Within DFT-r2SCAN, an O atom (bonded to 1 In, 1 Ga and 1 Zn; 3.55 Å from the defect) at an O vacancy (charge 0; the missing O was bonded to 2 Ga and 1 Zn; nearest metals Ga at 1.5 Å, Ga at 1.6 Å, Zn at 1.9 Å, Zn at 3.1 Å and Ga at 3.7 Å) in amorphous InGaZnO4 of low density (5.24 g/cm³) (remark: such values missed their lab check; a learned potential made the glass) is found to have a nuclear quadrupole coupling constant C_Q of ¹⁷O of 4.76 MHz and an EFG tensor asymmetry of 0.66.